Calculated properties

According to RPA@PBEsol, TiW2CrN4 in P3m1, No. 156 (P3m1 ordering, 14% unlike pairs) (remark: doubtful: it includes the strain energy of another functional's geometry) has an energy relative to the P3m1 order with 9% unlike pairs of -42.80 meV/atom.